{"formula": "amorphous oxide with a metal composition of In:Ga:Zn = 1:2:1", "case": "Ga atom (bonded to 4 O; 3.95 Å from the defect) at interstitial H (charge -1; as a hydroxyl; nearest metals In at 2.6 Å, Ga at 2.6 Å, In at 2.6 Å, Ga at 2.9 Å and Ga at 3.3 Å)", "xc": "DFT-r2SCAN", "remark": "such values missed their lab check; a learned potential made the glass; metals trap two of the electrons, and in HSE06 such forms are almost never as stable as charge +1; includes a lasting rearrangement of the glass", "⁷¹Ga quadrupolar coupling constant C_Q [MHz]": 14.2, "quadrupole asymmetry parameter η": 0.56}
{"formula": "clean C54-TiSi₂(001)", "case": "tetrakis(dimethylamido)hafnium adsorbed on a full inhibitor layer of acetic acid (bound by AcOH → C2H3O2* + H*; 3.2 per nm²), less one molecule per cell,, A = 1.57 nm² per cell", "xc": "optB88-vdW//r2SCAN+rVV10", "remark": "not checked against measurements; the slab has a lower form", "molecular adsorption energy, E(surface + molecule) − E(surface) − E(molecule) [eV]": -1.80}
{"formula": "ionizing electron–Ir(CO)₃ collision producing Ir(CO)₂ + CO⁺ + 2e in the gas phase", "xc": "ωB97M-V//ωB97X-D3(BJ)", "remark": "not checked against measurements", "thermochemical onset at 0 K [eV]": 15.41}
{"formula": "rutile TiO2", "case": "(111) film strained 50% of the way to the lattice of RuO2, space group C2/m, the ideal rutile cell's axes a ≤ b, single domain at 0 K and fixed strain", "xc": "r2SCAN+rVV10 with PBEsol's Born charges and ε∞", "remark": "this method missed its lab check; its symmetry isn't settled; undoped rutile TiO2 comes out much too soft", "lowest principal static k-value": 122, "second-largest principal static dielectric constant": 249, "ε_static (largest eigenvalue)": 373}
{"formula": "O_Si in CoSi₂(110) (Co/Si-terminated, site depth 1.9 Å)", "case": "O displaced from the lattice site after relaxation", "xc": "BEEF-vdW on rescaled rev-vdW-DF2 geometries", "remark": "the same calculation in rev-vdW-DF2 missed its lab check on pure metals; metastable, as the impurity lies lower away from the site", "E_f(O_Si) referenced to H₂O(g) − H₂(g) and solid Si [eV]": 2.29, "segregation energy E_seg with respect to the same type of site at a depth of 3.8 Å (negative if this site is favoured) [eV]": -0.53}
{"formula": "In-doped rutile TiO₂ with 1 In replacing Ti and 1 interstitial H per 8 formula units", "case": "configuration: lowest energy found, geometry: stress-free, space group: P1, axes: ideal rutile with a ≤ b, single domain, 0 K, fixed strain", "xc": "r2SCAN+rVV10 with PBEsol's Born charges and ε∞", "remark": "this method missed its lab check; undoped rutile TiO2 comes out much too soft", "dielectric constant along a between fields of ±1 MV/cm": 86.0, "a-axis polarisation induced by a field of 1 MV/cm in the less polarisable sense [μC cm⁻²]": 7.10, "energy-storage density W at E = 1 MV/cm (E ∥ a, stiffer sense) [J/cm³]": 3.43, "change in a-axis polarization from 0 to 1 MV/cm for the field polarity with the larger response [μC cm⁻²]": 7.96, "energy storage density at 1 MV/cm along the a axis, in the softer sense [J/cm³]": 3.98}
{"formula": "Si (elemental silicon)", "case": "substitutional O atom, charge -1, C2v symmetry, atom: the defect's O, with 2 Si as neighbours", "xc": "DFT-r2SCAN", "largest eigenvalue of the on-site force-constant matrix (all other atoms held fixed) [eV/Å²]": 37.2, "on-site IFC (intermediate axis, other atoms fixed) [eV/Å²]": 4.96, "lowest eigenvalue of the single-atom Hessian (all other atoms frozen) [eV/Å²]": 2.35}
{"formula": "amorphous Al2O3 with 7.2 OH per nm²", "case": "reaction O-H* + MoCp2H2 → O-MoH(C5H5)2* + H2 (MoCp2H2 = bis(cyclopentadienyl)dihydridomolybdenum), 1.11 nm² cell, gas at 10 Pa", "xc": "transition-state theory on ωB97M-V//r2SCAN+rVV10", "remark": "r2SCAN+rVV10 missed its lab check on sticking probabilities; one patch of a glass that a learned potential made; the slab has a lower form; with estimated vibrations", "decadic logarithm of the rate coefficient in s⁻¹ for reaction out of the adsorbed state at 250 °C": -15.4}
{"formula": "CH4 adsorbed on hydroxylated bixbyite Y2O3(111), with 3.1 bridging OH per nm²", "case": "coverage 0.52 per nm², intact", "xc": "ωB97M-V//r2SCAN+rVV10", "remark": "not checked against measurements", "adsorption energy (negative if bound) [eV]": -0.32}
{"formula": "fluorite calcium difluoride", "case": "Mg interstitial defect", "xc": "DD-RSH-CAM", "remark": "this charge state isn't settled", "nearest-neighbour Mg–F distance, charge state -2 [Å]": 2.01}
{"formula": "the gas-phase addition MoO2Br2 + SiH4 → Mo(SiH3O)(OH)Br2", "xc": "ωB97M-V//ωB97X-D3(BJ)", "remark": "not checked against measurements", "enthalpy of reaction at 298 K [kJ mol⁻¹]": -100.4, "Gibbs free energy of reaction at 100 °C and 1 bar [kJ mol⁻¹]": -58.7, "Gibbs free energy of reaction at 200 °C and 1 bar [kJ mol⁻¹]": -46.8, "Gibbs free energy of reaction at 300 °C and 1 bar [kJ mol⁻¹]": -34.9, "Gibbs free energy of reaction at 400 °C and 1 bar [kJ mol⁻¹]": -23.1}
{"formula": "isolated neutral Rb–Au atom pair", "case": "most stable electronic state found, E = 0 for the dissociated atoms", "xc": "scalar-relativistic r2SCAN", "remark": "not checked against measurements", "interaction potential at an internuclear distance of 1.4 Å [eV]": 41.93, "interaction potential at an internuclear distance of 1.5 Å [eV]": 27.15, "interaction potential at an internuclear distance of 1.6 Å [eV]": 17.41, "interaction potential at an internuclear distance of 1.8 Å [eV]": 6.617, "interaction potential at an internuclear distance of 2 Å [eV]": 1.674, "interaction potential at an internuclear distance of 2.2 Å [eV]": -0.720}
{"formula": "amorphous In-Ga oxide (In:Ga = 3:1)", "case": "O atom (bonded to 3 In; to 4 In without the defect; 3.50 Å from the defect) at interstitial H (charge +1; as a hydroxyl; nearest metals In at 2.7 Å, In at 2.8 Å, In at 2.8 Å, In at 3.0 Å and In at 3.0 Å)", "xc": "DFT-r2SCAN", "remark": "not checked against measurements; a learned potential made the glass; includes a lasting rearrangement of the glass; without the cell's charged background, about 0.2 eV higher per unit of positive charge; with the core hole its sign may differ", "initial-state contribution to the O 1s binding energy shift from the average over O atoms in the defect-free film [eV]": -0.20, "initial-state O 1s core-level binding energy shift relative to the same atom in the defect-free structure [eV]": 0.08}
{"formula": "isolated neutral Mg–Rh atom pair", "case": "lowest state found, positive when the dipole vector (− to +) points toward Rh", "xc": "scalar-relativistic r2SCAN", "permanent dipole moment (PDM) at R = 1.1 Å [D]": 3.10, "permanent dipole moment (PDM) at R = 1.2 Å [D]": 1.88, "permanent dipole moment (PDM) at R = 1.3 Å [D]": 0.40, "permanent dipole moment (PDM) at R = 1.4 Å [D]": -0.30, "permanent dipole moment (PDM) at R = 1.5 Å [D]": -0.51, "permanent dipole moment (PDM) at R = 1.6 Å [D]": -0.46}
{"formula": "antipolar orthorhombic (Pbca) Hf0.5Zr0.5O2 with Si on 6.25% of the cation sites", "case": "clamped to the polar phase's (001) plane at -2% biaxial strain, in its own lowest orientation, one quasi-random Hf15Zr15Si2O64 cell", "xc": "DFT-r2SCAN", "remark": "not checked against measurements", "smallest pseudocubic lattice constant [Å]": 4.934, "intermediate pseudocubic lattice parameter [Å]": 5.105, "longest pseudocubic lattice parameter [Å]": 5.213}
{"formula": "model 2 of the amorphous SiO₂/amorphous InGaZnO₄ heterostructure", "case": "In atom (bonded to 5 O at 2.04 to 2.22 Å; 0.2 Å into the amorphous SiO2 from the interface) in a stack", "xc": "PBEsol ΔSCF on HSE06 geometries", "remark": "atoms' shifts narrowly missed their lab check; one small model of the interface; includes this model's interface dipole", "ΔBE(In 3d) vs. the amorphous InGaZnO₄ interior mean [eV]": 0.97, "In 3d binding energy shift without final-state screening, measured from the average line inside the amorphous InGaZnO₄ [eV]": 0.74, "ΔBE(In 3d) from final-state screening (vs. a-InGaZnO₄ interior average) [eV]": 0.23}